Calculated properties

- V₃Mn₂Al₂ (R3̄m, #166), neutral vanadium vacancy defect (4-fold site), supercell of 28 atoms: r2SCAN+rVV10 (remark: doubtful: the cells may be in different spin or electronic states, so their differences needn't come from the stated change) spin polarisation near the Fermi level -1.64 %, net spin magnetization integrated over the cell 10.76 μ_B
- FeRhPdZn(110) slab (F4̄3m, #216), d_slab = 8.4 Å: DFT-HSE06 (remark: doubtful) spin polarisation near the Fermi level -14.51 %
- B2 VRu (Pm3̄m, #221), Ge on the vanadium site, dopant: Ge, 6.25%: DFT-r2SCAN (remark: doubtful) spin polarisation near the Fermi level 54.74 %, net spin magnetization integrated over the cell 10.17 μ_B, largest atomic spin magnetic moment 1.099 μ_B
- Ti2V2C3 (C2/m), (001) surface, 9.9 Å film: DFT-PBEsol spin polarisation near the Fermi level -1.99 %, largest atomic spin magnetic moment 0.558 μ_B
- Co₃Pt₄Ni₂ (C2/m, #12): DFT-r2SCAN spin polarisation near the Fermi level -64.81 %, largest atomic spin magnetic moment 2.155 μ_B
- Pd₃Cu, (0001)-cut slab, around 9 angstroms thick, outermost copper swapped out for manganese: DFT-r2SCAN spin polarisation near the Fermi level -25.28 %, largest atomic spin magnetic moment 4.252 μ_B
- V₃Rh₅ (Amm2, #38), neutral Rh vacancy defect (site 2 of 3), supercell of 32 atoms: DFT-r2SCAN spin polarisation near the Fermi level 7.59 %, largest atomic spin magnetic moment 1.417 μ_B
- ScPdNi₂ (P4/mmm, #123), Ag on the Pd site, 1/8 substitution: DFT-r2SCAN (remark: doubtful: the average over energy may be far from the value at the Fermi level itself, and can even change the other way) spin polarisation near the Fermi level -53.30 %